Calculated properties

r2SCAN+rVV10 gives a surface Ru atom (bonded to 6 Al and 4 Ru, and to As of the adsorbate; 0.1 Å above the adsorbate-free surface's top heavy atom) beside intact adsorbed AsH3 on bare RuAl (110) substrate (adsorption density 1.00 nm⁻²) (remark: at best metastable, as a reacted form is lower) a shortest Ru–Al bond length of 2.57 Å, a d_max(Ru–Al) of 2.65 Å, a shortest Ru-Ru bond distance of 3.01 Å, a Ru-Ru bond length (max) of 3.05 Å and a ruthenium–arsenic bond distance to the adsorbate of 2.42 Å.